First-principles data

With r²SCAN, we obtain for crystalline silicon (Fd-3m) doped to 1.5×10²¹ cm⁻³ with substitutional beryllium (3.12 atomic percent) (neutral dopants in a periodic supercell, lattice constants fixed at the undoped r2SCAN values, -43m site symmetry) (remark: not checked against measurements) an avg. NN bond length at the Be atom of 2.249 Å, a displacement of the Be atom from its ideal lattice site of 0.00 Å and a mean nearest-neighbour distance at the substitution site in the pristine host of 2.357 Å.